First-principles data

a-SiO2 functionalized with OH at 4.1 groups/nm², O atom (in a molecule with no bond to the surface; bonded to H and C; accepting an H bond from O, donating an H bond to O) of intact adsorbed EtOH, adsorption density 0.69 nm⁻² by HSE06 ΔSCF on r²SCAN+rVV10 geometries (remark: its lab check passed, but had no case like this; one small patch, and a learned potential made the glass; the surface is metastable, as it has a lower form) -> core-level O 1s binding energy (from the vacuum level of the adsorbate-free surface, calibrated to one measured line) 538.55 eV, core-level O 1s binding-energy shift (relative to the substrate's own line) 0.38 eV
a-Al2O3 functionalized with OH at 7.2 groups/nm², surface O atom (bonded to 2 H and Al; donating an H bond to O; level with the adsorbate-free surface's top heavy atom) beside reacted HCOOH (split into CHO2 (on Al) and H (on O)), adsorption density 0.90 nm⁻² by r²SCAN ΔSCF on r²SCAN+rVV10 geometries (remark: one small patch, and a learned potential made the glass; the surface is metastable, as it has a lower form; other products may be lower) -> core-level O 1s binding energy (from the vacuum level of the adsorbate-free surface, calibrated to one measured line) 539.62 eV, core-level O 1s binding-energy shift (relative to the substrate's own line) 3.58 eV, initial-state part of the O 1s shift (relative to the substrate's own line) 2.24 eV, final-state (screening) part of the O 1s shift (relative to the substrate's own line) 1.34 eV